Simulation summary

Task: estimate the HSE06 hybrid DFT result for Li2BeSiS4 (I-4).
Answer: calculated band gap 4.24 eV

Task: estimate the r2SCAN0 result for Rb3Ba2W2O8(AsO4) (P21).
Answer: calculated band gap 6.33 eV